formula, case, method, remark, result
hydrogen-terminated Si(001) 2×1 surface, "band of the twist of BH2 bonded to two Ge (one mode per cell) at the reacting site after the step BH3(g) + H* → BH2* + H2(g) (at a surface Ge atom next to Ge), 2.4 nm² cell", rev-vdW-DF2, the product may have lower forms, ω_harm 655 cm-1
gas-phase reaction PH2Br → PH + HBr, -, transition-state theory on r2SCAN-D4//ωB97M-V, not checked against measurements; the products need a change of spin, "log10 of the first-order rate coefficient at the high-pressure limit, in s⁻¹, at 200 °C -17.8; log10 of the first-order rate coefficient at the high-pressure limit, in s⁻¹, at 300 °C -12.2; log10 of the first-order rate coefficient at the high-pressure limit, in s⁻¹, at 400 °C -8.2"
a-SiO2 (4.1 OH/nm²), "reaction O-H* + MoOCl4 → O-MoOCl3* + HCl at a full inhibitor layer of acetic acid (bound by AcOH + OH* → C2H3O2* + H2O; 3.4 per nm²), 1.45 nm² cell", HSE06-D3(BJ)//r2SCAN+rVV10, not checked against measurements; one patch of a glass that a learned potential made; the separated products may be too high; the slab has a lower form, ΔEr for non-interacting reactants going to non-interacting products 0.60 eV
reaction Cu(iPr-amd)* → Cu(CH3CH(CH2)NC(CH3)NCH(CH3)CH3)* + H* on Al-terminated θ-CuAl2(001) precovered with 3.8 CH3 per nm², "1.83 nm² cell, iPr-amd: N,N'-diisopropylacetamidinate", harmonic transition-state theory on RPBE//rev-vdW-DF2, "the surface itself rearranges; the search may have missed a lower arrangement of the layer; may be too fast, as any rise to the separated fragments isn't counted", "log10 of the reactive sticking probability at 300 °C, assuming no blocking by the layer -1.2"
the reaction CHNC* → HCN* + C* on Mo(111), -, rev-vdW-DF2, not checked against measurements, reaction energy at infinite separation of the adsorbed species -0.63 eV
amorphous MgSiO3, "reaction Mg-O + H2O → Mg-OH + H-O of one molecule with one Mg-O bond, at the bond with the lowest transition state found", r2SCAN+rVV10, "barely checked against measurements; a learned potential made the glass; probably about 0.2 eV too low, to judge by coupled cluster on molecules; the search is unsure in glasses with a metal; the molecule may have easier ways to react; the attacked bond doesn't fully break; includes the molecule's move from another atom, where it may react more easily", E_act with respect to the molecule's most favorable state next to the bond 0.58 eV
a-In–Ga–Zn–O with cation ratio In:Ga:Zn = 2:2:1, "O atom (bonded to 1 In, 1 Ga and 1 Zn; 2.74 Å from the defect) at interstitial H (charge +1; as a hydroxyl; nearest metals Ga at 2.3 Å, Ga at 2.5 Å, Zn at 2.6 Å, In at 2.7 Å and Zn at 3.2 Å)", HSE06 on r2SCAN geometries, such values missed their lab check; a learned potential made the glass, ¹⁷O quadrupolar coupling constant C_Q 5.59 MHz
W(110) (clean surface), "reaction Hf(NMe2)4 → C8H23HfN4* + H* (by C-H scission; Hf(NMe2)4 = tetrakis(dimethylamido)hafnium) at a full inhibitor layer of trichloro(propyl)silane (bound by Si(nPr)Cl3 → SiC3H7* + 3 Cl*; 1.3 per nm²), 1.48 nm² cell, gas at 10 Pa", transition-state theory on rev-vdW-DF2//r2SCAN+rVV10, "not checked against measurements; the inhibitors move aside, over an unknown barrier; with estimated vibrations", log10 of the rate constant from the adsorbed state in s⁻¹ at 250 °C 4.9
rutile cell of 8 TiO2 formula units in which 2 Al and 1 Mo occupy Ti sites, "lowest arrangement found, stress-free, space group Imm2", HSE06 on r2SCAN+rVV10 geometries, not checked against measurements, calculated band gap Eg 2.94 eV
Ti segregated to the coincidence interface between Cu(111) and Ru(0001), "one solute atom per 0.72 nm², matched at 13:12 surface cells, rotated by 16.1°, Ru strained by -2.7% and -2.7%", DFT (r2SCAN), "not checked against measurements; an idealized interface, with no sites tried inside the Ru; the conductor would break within itself first", "ΔE_seg^s, bulk Cu substitutional site → Cu fracture surface (negative if segregation is favored) -0.20 eV"
low-density a-InGaZnO4 model with ρ = 5.24 g·cm⁻³, "O atom (bonded to 3 Ga; 3.93 Å from the defect) at interstitial H (charge -1; as H on metal; nearest metals Zn at 1.7 Å, Zn at 1.8 Å, Ga at 3.3 Å, In at 3.5 Å and In at 3.6 Å)", DFT (r2SCAN), such values missed their lab check; a learned potential made the glass; usually not the lowest form at this charge; includes a lasting rearrangement of the glass, ¹⁷O quadrupolar coupling constant C_Q 5.16 MHz; EFG asymmetry parameter η 0.47
"amorphous Si3N4 film surface with NH2 and NH site densities of 4.3 and 4.3 nm⁻², respectively", "reaction C6H4N3* + H2 → benzotriazole + H* at a full inhibitor layer of benzotriazole (bound by benzotriazole + NH2* → C6H4N3* + NH3; 3.4 per nm²), 1.16 nm² cell", r2SCAN+rVV10, its edge-sharing tetrahedra may be unusually reactive; one patch of a glass that a learned potential made; the slab has a lower form, length of the new H-Si bond in the product 1.48 Å